GGA-PBEsol run on ZrTi7N4 in No. 38, uniaxial strain ε = +1.6% along [100] finished: mean atomic volume = 12.6 Å³/atom
r²SCAN run on ScNbNi4Al2 in No. 187 finished: mean atomic volume = 13.9 Å³/atom
r2SCAN+rVV10 run on HfMnTe4 in No. 164 finished: mean atomic volume = 28.9 Å³/atom
PET-OMAD-S+D3(BJ) (machine-learned potential) run on RuO4 in C2/c, -1% biaxial strain in the (100) plane finished: mean atomic volume = 14.7 Å³/atom